Crystal & Space group & System & Functional & Remark & Sr 3d BE shift referenced to the strontium-on-lanthanum defect with charge -1 [eV] & Initial-state Sr 3d binding-energy shift with respect to the Sr_La defect with charge -1 [eV] & Final-state relaxation contribution to the Sr 3d BE shift (reference: Sr on the La sublattice at charge -1) [eV] \\
\hline
hexagonal La$_{2}$O$_{3}$ & P$\bar{3}$m1 & Sr$_{La}$–V$_{O}$ complex, charge +1, on the O site with 4 La at 2.37 to 2.45 Å, atom: Sr with 6 O at 2.44 to 2.68 Å, part of the defect & r²SCAN ΔSCF & such values missed their lab check, which had only other elements & 0.21 & 0.22 & -0.01 \\